## Ti3Ca on amorphous SiO2
r2SCAN results
remark: a learned potential made the glass; the effective work function missed its lab check
W$_{sep}$ (unrelaxed): 2.371 J m-2

## BaZn$_2$O$_3$ (barium zinc oxide) (Immm), Cl-on-O substitution (Cl$_{\mathrm{O}}$), 2c position, (x, y, z) = (0.5, 0.5, 0), growth chemical potentials minimizing the defect's E$_{form}$
r2SCAN with HSE06 band edges results
remark: further charges may be stable
defect formation enthalpy with the Fermi energy at midgap: 1.62 eV

## MnCl4 (P2/c)
r2SCAN+SOC results
m$_{orb}$(Mn) for M ∥ [2 0 $\bar{3}$]: 0.007 μB
Mn orbital magnetic moment (spin quantization axis along b): 0.001 μB

## BaFeZnGa₂ (P4/mmm)
r2SCAN+SOC results
Fe orbital magnetic moment (spin quantization axis along c): 0.046 μB
orbital moment per Fe atom (M ∥ a): 0.047 μB

## Bi$_2$MgSnO$_6$ (bismuth magnesium tin oxide) (R3)
r2SCAN results
Bi c-axis RMS displacement at 298 K: 0.074 Å
r.m.s. amplitude of thermal vibration of Bi transverse to the c-axis at T = 298 K: 0.086 Å
Mg c-axis RMS displacement at 298 K: 0.080 Å
r.m.s. amplitude of thermal vibration of Mg transverse to the c-axis at T = 298 K: 0.079 Å
Sn c-axis RMS displacement at 298 K: 0.067 Å
r.m.s. amplitude of thermal vibration of Sn transverse to the c-axis at T = 298 K: 0.066 Å

## Rb$_2$MgFeH$_6$ (rubidium magnesium iron hydride) (P$\bar{3}$m1), T = 300 K
r2SCAN results
anharmonic phonon line width in % of frequency (heat-capacity-weighted average): 2.2

## BaAl(BO3)F2 (P-62c), V on Al's site
r2SCAN with HSE06 band edges results
emission linewidth at 300 K for electron capture by the +1 charge state: 0.85 eV

## SrLa$_3$Ir intermetallic (Imma)
r2SCAN results
Ir quadrupolar coupling constant C$_Q$ (absolute value): 350 MHz
highest zero-field quadrupole resonance frequency of the Ir nuclei: 175 MHz

## La8In2Ga (Immm)
r2SCAN results
Ga quadrupolar coupling constant C$_Q$ (absolute value): 22.2 MHz
highest zero-field quadrupole resonance frequency of the Ga nuclei: 11.9 MHz

## Sr$_2$AuSn$_6$ intermetallic (Amm2), 197Au Mössbauer parameters
r2SCAN results
quadrupole splitting ΔE$_Q$ of Au: -0.97 mm/s
gold electric field gradient (V$_{zz}$): -9.05 ×10²¹ V/m²
asymmetry parameter of the electric field gradient at Au: 0.20

## Ta5W4Ir (P4/mmm), 193Ir Mössbauer spectrum
r2SCAN results
quadrupole splitting ΔE$_Q$ of Ir: -3.96 mm/s
iridium electric field gradient (V$_{zz}$): -25.6 ×10²¹ V/m²
asymmetry parameter of the electric field gradient at Ir: 0.00

## Ag6AuSb (P4/mmm), 197Au Mössbauer spectrum
r2SCAN results
quadrupole splitting ΔE$_Q$ of Au: -0.70 mm/s
gold electric field gradient (V$_{zz}$): -6.61 ×10²¹ V/m²
asymmetry parameter of the electric field gradient at Au: 0.00

## Cs$_2$CuAuBr$_2$Cl$_4$ (I4/mmm)
r2SCAN+rVV10 shifted to the HSE06 gap results
refractive index at a wavelength of 589 nm: 1.41

## Ba6Sn2N (P21/c)
r2SCAN results
enthalpy of formation: -0.73 eV atom⁻¹

## Na$_2$PbVCl$_6$ (sodium lead vanadium chloride) (R3)
r2SCAN+SOC results
Pb orbital magnetic moment (spin quantization axis along c): -0.008 μB
orbital moment per Pb atom (M ∥ a): -0.009 μB

## Ni$_3$IrB$_2$ (nickel iridium boride) (C2/m), 193Ir Mössbauer parameters
r2SCAN results
quadrupole splitting ΔE$_Q$ of Ir: 2.80 mm/s
iridium electric field gradient (V$_{zz}$): 16.6 ×10²¹ V/m²
asymmetry parameter of the electric field gradient at Ir: 0.76

## KHgScF$_6$ (potassium mercury scandium fluoride) (P$\bar{3}$1c)
r2SCAN results
mercury electric field gradient (V$_{zz}$): 12.7 ×10²¹ V/m²
asymmetry parameter of the electric field gradient at Hg: 0.00

## SrCrSn2F8 (Pmmm)
r2SCAN+SOC results
Cr orbital magnetic moment (spin quantization axis along c): -0.011 μB

## AcCrUO$_6$ (actinium chromium uranium oxide) (P$\bar{3}$1c)
r2SCAN+SOC results
magnetic anisotropy energy density: -0.027 MJ/m³
magnetocrystalline anisotropy (MCA): -0.023 meV per magnetic atom

## Ba$_2$GeSi$_3$O$_{10}$ (P2$_1$)
r2SCAN results
rms atomic displacement of barium per Cartesian direction at 0 K: 0.039 Å
rms atomic displacement of germanium per Cartesian direction at 0 K: 0.037 Å
rms atomic displacement of silicon per Cartesian direction at 0 K: 0.043 Å
rms atomic displacement of oxygen per Cartesian direction at 0 K: 0.062 Å

## Mg$_{0.875}$V$_{0.125}$S (Fm$\bar{3}$m), randomly mixed alloy
r2SCAN results
total spin moment per atom: 0.00 μ_B/atom

## Ca$_6$Co(CN$_2$)$_2$N$_3$ (P2$_1$2$_1$2), T = 600 K
r2SCAN results
κ$_L$ ∥ a (within one 100 nm grain): 2.0 W/mK
grain-interior phonon thermal conductivity parallel to b at 100 nm grain size: 1.2 W/mK
phonon thermal conductivity in the c direction inside one 100 nm grain: 2.7 W/mK

## Rh$_4$IrCu intermetallic (C2/m)
r2SCAN results
iridium electric field gradient (V$_{zz}$): 3.99 ×10²¹ V/m²
asymmetry parameter of the electric field gradient at Ir: 0.05
Ir quadrupolar coupling constant C$_Q$ (absolute value): 78.7 MHz
highest zero-field quadrupole resonance frequency of the Ir nuclei: 39.4 MHz

## BaSrInGa intermetallic (F$\bar{4}$3m)
r2SCAN results
average volume per atom: 34.6 A^3/atom

## AsSeI (P2$_1$/c)
HSE06+SOC results
undoped Seebeck coefficient at 900 K in the density-of-states scattering model: -867 μV/K

## K$_2$NpSnCl$_8$ (potassium neptunium tin chloride) (P2/m)
HSE06 results
theoretical E$_{gap}$: 1.92 eV

## Sr2PtZn3Sn4 (P-4m2)
r2SCAN results
platinum electric field gradient (V$_{zz}$): -4.03 ×10²¹ V/m²
asymmetry parameter of the electric field gradient at Pt: 0.00

## La$_2$Zn$_3$Ga$_4$Sn intermetallic (P$\bar{4}$m2)
r2SCAN results
elastic tensor component C$_{44}$: 22.4 GPa

## P-4m2 AlInP2(001) [zincblende (100)] on Pa-3 FeS2(100)
r2SCAN+rVV10 results
interfacial work of separation: 1.48 J m-2
shortest interatomic distance across the interface: 2.42 Å
interface dipole: -0.16 eV

## BaAgAuZn$_2$ intermetallic (Imm2)
r2SCAN results
gold electric field gradient (V$_{zz}$): -16.1 ×10²¹ V/m²
asymmetry parameter of the electric field gradient at Au: 0.05
Au quadrupolar coupling constant C$_Q$ (absolute value): 214 MHz
highest zero-field quadrupole resonance frequency of the Au nuclei: 107 MHz

## ordered CaTe$_{0.8}$S$_{0.2}$ (Immm)
HSE06+SOC results
conductivity-to-relaxation-time ratio (undoped, a direction, 900 K): 2.9e-05 ×10¹⁸ per Ω m s
σ$_b$/τ (undoped, 900 K): 2.3e-05 ×10¹⁸ per Ω m s
intrinsic σ/τ along c at 900 K: 1.5e-05 ×10¹⁸ per Ω m s

## SrPt$_2$Au$_3$ intermetallic (P6/mmm), 197Au Mössbauer parameters
r2SCAN results
quadrupole splitting ΔE$_Q$ of Au: 2.97 mm/s
gold electric field gradient (V$_{zz}$): 27.2 ×10²¹ V/m²
asymmetry parameter of the electric field gradient at Au: 0.42